[r2SCAN+rVV10] P63/mmc PdTe(10-10) on P42/mnm RuIn3(101): minimum interfacial distance = 2.59 Å, potential step due to the interface dipole = 0.73 eV
[r2SCAN+rVV10] SrAg5 (10-10) [P6/mmm] on top of BaSb2O6 (11-20) [P-31m]: minimum interfacial distance = 2.32 Å, potential step due to the interface dipole = -2.07 eV
[r2SCAN+rVV10] Mo3Ga (110) [Pm-3n] on top of AgGaTe2 (110) [I-42d]: minimum interfacial distance = 2.58 Å, potential step due to the interface dipole = -0.65 eV
[r2SCAN+rVV10] W (110) [Im-3m] on top of BaO2 (001) [I4/mmm]: minimum interfacial distance = 2.00 Å, potential step due to the interface dipole = 0.24 eV